Within PBEsol+SOC, a sheet of Sn3S2Se4 (remark: doubtful) is found to have an E_vac − E_CBM of 5.13 eV.
Within DFT-r2SCAN, an atomically thin sheet of In2TeSe (in-plane strain: -1%, biaxial) is found to have an E_vac − E_CBM of 3.67 eV.
Within r2SCAN+rVV10, a sheet of GeTe is found to have an E_vac − E_CBM of 3.46 eV.
Within DFT (LDA), an atomically thin sheet of ZnSnO2 is found to have an E_vac − E_CBM of 3.05 eV.